DFT results

DD-PBE0 on HSE06 geometries run on wurtzite ZnO in P63mc, Sn on Zn's site, charge +1, spin 1/2, about C3v symmetry, nucleus: Zn with 4 O at 1.94 to 2.04 Å, 3.32 Å from the atom with the most spin, mean of 6 alike (remark: probably depends on the cell's size) finished: CQ(⁶⁷Zn) = 14.5 MHz, spin density integrated over the atom's Voronoi cell = 0.011 electrons
DD-PBE0 on HSE06 geometries run on monoclinic IGZO in No. 10, Si at the Ga position complexed with a Zn-on-Ga antisite, Ga and Zn ordered in rows, charge +1, spin 1/2, about C1 symmetry, nucleus: Zn with 5 O at 1.95 to 2.17 Å, part of the defect, 2.15 Å from the atom with the most spin (remark: the sign means little, as η is near 1) finished: CQ(⁶⁷Zn) = 19.0 MHz